Simulation summary

compound & space group & theory & shear modulus [GPa] & Young's modulus [GPa] \\
\hline
MoFe3Al6Si2 & P4/nmm & PBEsol & 114.6 & 281 \\
ZnWO₃ & Fddd, no. 70 & r2SCAN+U & 63 & 170 \\